monoclinic Bi₃CuO₆ (#10); r²SCAN (remark: doubtful: two programs disagree under PBEsol); electron effective mass 4.55 mₑ
orthorhombic Ba₂CaO₄Zn (#65); GGA-PBEsol; electron effective mass 0.33 mₑ
monoclinic As₄Ga₈P₃Sb (#6); PBEsol+D3 (remark: doubtful: the gap is so narrow that the bands may be inverted); electron effective mass 0.04 mₑ
CsSnP (R3m); LDA; electron effective mass 0.30 mₑ
trigonal AgRhS₂ (#164); r2SCAN+D3(BJ)-ATM; electron effective mass 0.24 mₑ
orthorhombic AgAlS₂Se₂Zn₂ (#42); LDA; electron effective mass 0.15 mₑ
monoclinic GeMg₂O₆Sn (#12); r²SCAN; electron effective mass 0.29 mₑ
rhombohedral Br₆MgNa₂Sn (#146); GGA-PBEsol; electron effective mass 0.78 mₑ